Simulation summary

With DFT-r2SCAN, we obtain for FrSeF6 (R-3m) a theoretical least direct gap of 0.91 eV and a theoretical band gap with spin-orbit coupling of 0.77 eV.
Calculations on Tl2Bi2USe6 (C2/m) with r2SCAN+rVV10 yield a mean electron effective mass of 8.50 m_e.
Calculations on CaGa3 (P6_3/mmc) with DFT-r2SCAN yield a nearest neighbours (Ga–Ga) of 2.74 Å and a nearest neighbours (Ca–Ga) of 3.10 Å.
Calculations on maleevite (BaSi2B2O8) with DFT-r2SCAN yield a gap slope with pressure of 118 meV/GPa, a theoretical gap slope with log volume of -7.71 eV, a theoretical least direct gap slope with log volume of -8.25 eV and a hydrostatic bulk modulus of 65.1 GPa.
Calculations on Th2Np2N7 (Fd-3m) with DFT-r2SCAN yield a formation energy of -1.55 eV/atom.
Calculations on Ni6InTe2 (I4mm) with DFT-r2SCAN yield a net magnetic moment of 0.00 μB/atom.
Calculations on Sc2InAl (Pmmm) with DFT-r2SCAN yield a log moment slope with log volume of 0.71 and a hydrostatic bulk modulus of 76.4 GPa.
Calculations on copper zinc silicon selenide (I-42m) with r2SCAN shifted to the HSE06 gap yield a refractive index at 589 nm (across c) of 2.95 and a refractive index at 589 nm (along c) of 3.19.
With DFT-r2SCAN, we obtain for V4Mo2Ga3C3 (C2/c) an electrons per atom (filled shells, V 3d) of 3.9, a band centre from the Fermi level (filled shells, V 3d) of -2.74 eV, an electrons per atom (filled shells, Mo 4d) of 5.2, a band centre from the Fermi level (filled shells, Mo 4d) of -3.59 eV, an electrons per atom (filled shells, Ga 4s) of 1.1 and a band centre from the Fermi level (filled shells, Ga 4s) of -6.83 eV.
With r2SCAN+rVV10, we obtain for SrGa2Br4 (C2/m) a hole mass (at 23° from [10−1]) of 1.5 m_e, a hole mass (along b) of 1.7 m_e and a hole mass (at 27° from [101]) of 3.2 m_e.
Calculations on Sr2NiRhO5 (Cc) with DFT-HSE06 yield a sizes of the largest moments within atomic spheres (Ni) of 1.70 μB, a sizes of the largest moments within atomic spheres (Rh) of 0.45 μB and a sizes of the largest moments within atomic spheres (O) of 0.24 μB.
Calculations on Y(TeO3)F (P21/m) with DFT-r2SCAN yield a hole mass (along a) of 0.89 m_e, a hole mass (normal to the ab plane) of 4.9 m_e and a hole mass (along b) of 21 m_e.